Simulation summary

Compound & Case & Method & Shortest nonbonded distance from adsorbate F to surface Si [Å] & Largest change in F-N bond length on adsorption [Å] \\
\hline
NF₃ on bare low-quartz SiO₂(0001) with siloxane bridges & 0.70 intact molecules per nm² & r2SCAN+rVV10 & 3.31 & 0.004 \\